Compound, Symmetry, System, Theory, Remark, Result
tetragonal Ni3Pt4Fe, I4/mmm, "neutral V_Fe defect, 32 atoms per supercell", r2SCAN, -, DOS within ~0.4 eV of E_F 0.832 states/eV per atom; degree of spin polarisation around E_F -55.50 %; net spin magnetization integrated over the cell 27.2 μ_B; highest spin moment of any atom 3.461 μ_B
orthorhombic YbCsI3, Pnma, -, r2SCAN+rVV10, doubtful: it includes the strain energy of another functional's geometry, formation energy from the elements -2.0 eV/atom
Sc3In2AlN6, Pmm2, -, HSE06, -, computed maximum bandgap in the neighbourhood of the Fermi energy 2.458 eV; computed energy gap between occupied and unoccupied states 2.458 eV
tetragonal Ag2LaO4, I41/a, "neutral He_i defect, supercell size: 28 atoms, reference: pure elements", rev-vdW-DF2, doubtful: it includes the strain energy of another functional's geometry, defect formation enthalpy ΔH_f 2.2 eV
Y4Pd2Ag, R-3m, "(10-11) surface, 12.6 Å film", BLYP, -, WF 1.9 eV
(110)-oriented tetragonal Al4InIr5 surface, P4/mmm, d_slab = 8.4 Å, r2SCAN, -, E_surf 2.1 J m⁻²
(11-20)-oriented rhombohedral In3Au3Sb surface, R-3, d_slab = 8.3 Å, PBEsol, doubtful, DOS within ~0.2 eV of E_F 0.372 states/eV per atom
trigonal MoZr2HfN4, P3m1, "P_N defect (next to 3 Hf and 3 Mo), site fraction 1/16", optB88-vdW, -, DOS within ~0.4 eV of E_F 0.387 states/eV per atom
(010)-oriented triclinic Nb3Ta10 surface, P-1, d_slab = 10.8 Å, HSE06, -, computed energy band gap 0.0 eV
rhombohedral Al3Ga2, R-3m, "Pb_Al defect (next to 6 Al and 6 Ga), site fraction 1/21", r2SCAN+SOC, doubtful: it includes the strain energy of another functional's geometry, substitution energy E_sub 1.3 eV
(100)-oriented tetragonal Ni2PdCoFe4 surface, I4mm, d_slab = 7.2 Å, PBEsol, -, mean distance to the closest neighbouring atom 2.428 angstrom; film thickness t from the outermost nuclear positions 5.685 angstrom; shortest interatomic distance 2.374 angstrom
orthorhombic tantalum pentoxide, Pmmn, "Ge_O defect (site 1 of 3), Ge doping level: 10%", WC, -, highest spin moment of any atom 0.001 μ_B
rhombohedral TlLuS2, R-3m, -, HSE06, -, atomic volume 26 Å³ per atom
CrRh3, Pm-3m, "Ga substituting for Rh, 1 in 24", r2SCAN, doubtful: a reported test of magnetic order or of stability may not show what is said of it, net spin magnetization integrated over the cell 13.93 μ_B
rhombohedral GdNaSe2, R-3m, "S_Se defect, S doping level: 25%", HSE06, -, computed maximum bandgap in the neighbourhood of the Fermi energy 2.321 eV; computed energy gap between occupied and unoccupied states 2.321 eV; net spin magnetization integrated over the cell 14 μ_B; highest spin moment of any atom 7.029 μ_B
orthorhombic Cd2Mg2Cs4Sb3As, Fmm2, -, PBEsol, -, arithmetic mean of the Voigt and Reuss shear moduli 12.33 GPa; VRH Young's modulus 30.51 GPa; highest Γ-point phonon frequency of the simulation cell 234.1 cm^-1; energy relative to the composition-weighted average of Cs2MgCdAs2 and Cs2MgCdSb2 in their P-4m2 forms 6.950 meV per atom; Poisson's ratio (Voigt–Reuss–Hill average) 0.238; longitudinal wave velocity of the polycrystalline aggregate 2.663 km s⁻¹
cubic AlAgYCa, F-43m, "neutral Al_Ag defect, supercell size: 32 atoms, reference: pure elements", r2SCAN, -, defect formation enthalpy ΔH_f -0.2 eV
InAl2N3, Cc, "(010) surface, 14.6 Å film", HSE06, -, conduction band minimum below the vacuum level 3.2 eV
Mg2FeGa3, P63/mmc, "(10-10) surface, 13.5 Å film", PBEsol, -, E_surf 0.9 J m⁻²
orthorhombic BiPd3, Pmma, "neutral V_Bi defect (site 1 of 2), 32-atom cell, Bi-rich growth conditions", MACE-MPA-0 (machine-learned potential), -, defect formation enthalpy ΔH_f 2.6 eV
Ti3Ni2, P4/mmm, "(101) surface, 8.7 Å film", r2SCAN, doubtful, net magnetization 0.3 Bohr magnetons per atom
(110)-oriented orthorhombic AlIn2P3 surface, Cmc21, d_slab = 4.0 Å, HSE12, -, computed smallest direct gap 3.325 eV
V2W, Fd-3m, "neutral V-on-W antisite, 24-atom cell", r2SCAN, -, mean radial displacement of the defect's first coordination shell (positive outward) -0.009 angstrom; maximum change in position of a host atom 0.011 angstrom
orthorhombic Ta2TiZrGe2, Cmcm, -, r2SCAN, -, Zr–neighbour distance averaged over the 5 closest atoms 2.764 angstrom